Simulation summary

Formula & Case & Method & Remark & Result \\
\hline
an extra Mg atom in amorphous SnO2 & charge +2, mean over cells & r2SCAN & a learned potential made the glass & q_Bader(Mg) at the starting point of migration 1.76 e; net spin moment at the start of migration 0.0 μ_B; first-neighbor distance of Mg at the starting point of the migration path 1.95 Å; distortion energy of the amorphous matrix in the initial state of migration 2.10 eV \\
single interstitial Mg atom in a-TiB₂ & seeded in the largest open-volume sites and relaxed, site-averaged & r2SCAN & a learned potential made the glass & Bader charge of Mg at the transition state of the easiest hop 1.52 e; volume enclosed by the zero-flux surfaces around Mg at the lowest-barrier hop's saddle point 5.0 Å^3; local magnetic moment of Mg at the transition state of the lowest-barrier jump 0 μ_B; d_min(Mg–X), X = any atom, at the lowest-energy-barrier saddle point 2.14 Å \\
clean (101)-oriented anatase-type TiO₂ surface & Mg atom (bonded to 2 C, and to 2 O of the surface) of intact adsorbed MgCp2, adsorbate coverage of 0.86 per nm² & r2SCAN on r2SCAN+rVV10 geometries & partly dissociated, with a bond stretched by over 18% & ground-state Bader charge of Mg 1.66 e; Mg Bader charge (core-hole state, incl. hole charge) 2.10 e; screening electrons gained by the adsorbate with the core hole (Bader count, which overstates charge transfer) 0.24 \\
an extra Mg atom in amorphous La2Si2O7 & charge +2, mean over cells & r2SCAN & a learned potential made the glass & atoms-in-molecules charge of Mg at the migration TS 1.77 e; total magnetization at the diffusion saddle point 0.0 μ_B; shortest interatomic distance to Mg at the migration transition state 1.90 Å; glass strain energy at the top of the migration barrier 3.04 eV \\